{"formula": "SnSb", "sg": "F-43m", "xc": "DFT-PBEsol", "E_form [eV atom⁻¹]": 0.25}